Computed values

Task: estimate the harmonic transition-state theory on r2SCAN+rVV10//rev-vdW-DF2 result for the reaction MoF6* + B* → MoF5* + BF* on Mo(110) (remark: the same calculation in rev-vdW-DF2 missed its lab check on barriers; an adsorbed state has a lower form, perhaps behind a barrier; further bonds break past the saddle).
Answer: log10 of the forward rate constant in s⁻¹ (200 °C, per site at unit coverages) 1.5, log10 of the forward rate constant in s⁻¹ (300 °C, per site at unit coverages) 3.6 and log10 of the forward rate constant in s⁻¹ (400 °C, per site at unit coverages) 5.1